DFT results

| crystal | space group | system | theory | mean electron mass [m_e] |
|---|---|---|---|---|
| MgZn2Cl6 | C2/m | -2.25% biaxial strain in the (001) plane, other dimensions held | r2SCAN meta-GGA | 0.81 |